Calculated properties

formula	case	theory	remark	change in the barrier to electrons at the gate electrode (positive when the effective work function goes up) [eV]
O site occupied by C in a stack of amorphous HfO₂ between two TiN(001) contacts with an extra 5.2 O per nm²	interface 1, first electrode layer from the oxide, 1 hafnium and 1 titanium neighbours, N = 8.6×10¹³ cm⁻²	DFT-PBEsol	one site in one model; the defect moves or rebonds away from this site; includes a wider rearrangement of the stack; only its sign was checked against measurements	-0.12
substitutional fluorine defect (F_O) in a junction of orthorhombic Hf₀.₅Zr₀.₅O₂ between two W(001) slabs	2.1 Å from the outermost atomic plane of the electrode at interface 1, coordinated by 2 Hf and 1 W, 7.5×10¹³ cm⁻²	DFT-PBEsol	one site in one model; the oxide holds a little charge at the Fermi level; only its sign was checked against measurements	-0.05
interstitial H in a stack of amorphous SiO2 between TiN(001) electrodes with 1.7 more O per nm²	2.0 Å from the electrode's outer plane at interface 1, 8.6×10¹³ per cm²	DFT-PBEsol	one site in one model; only its sign was checked against measurements	0.24
Al substituting for Hf in a stack of monoclinic HfO₂(010) sandwiched between Mo(110) electrodes with 5.6 extra O atoms/nm²	7-fold O-coordinated site in m-HfO₂, 3.3 Å from the electrode's outermost plane at interface 1, 9.4×10¹³ cm⁻²	DFT-PBEsol	one site in one model; includes another atom's leaving its site; only its sign was checked against measurements	0.04
O vacancy in an orthorhombic-phase Hf₀.₅Zr₀.₅O₂ stack with TiN(111) top and bottom electrodes and an additional 5.6 O atoms/nm²	1.5 Å from the outermost atomic plane of the electrode at interface 1, coordinated by 2 Hf and 3 Ti, 6.3×10¹³ cm⁻²	LAK	one site in one model; the defect moves or rebonds away from this site; the oxide holds a little charge at the Fermi level; only its sign was checked against measurements	0.12
O-for-N substitution in a monoclinic HfO₂(001) stack with TaN(001) electrodes on both sides	in the interfacial atomic layer of the electrode at interface 1, 5 Ta nearest neighbours, areal density 7.5×10¹³ cm⁻²	DFT-r2SCAN	one site in one model; only its sign was checked against measurements	-0.04
F_O substitutional defect in the TiN(001)/m-ZrO₂(010)/TiN(001) heterostructure	2.0 Å from the outermost atomic plane of the electrode at interface 1, coordinated by 1 Ti and 2 Zr, 9.2×10¹³ cm⁻²	DFT-r2SCAN	one site in one model; the oxide holds a little charge at the Fermi level; only its sign was checked against measurements	-0.09
C vacancy in a stack of monoclinic HfO2(001) between TaC(001) electrodes	electrode site coordinated to 6 Ta, 4.4 Å in from interface 1, density per area 7.5×10¹³ cm⁻²	DFT-r2SCAN	one site in one model; only its sign was checked against measurements	-0.01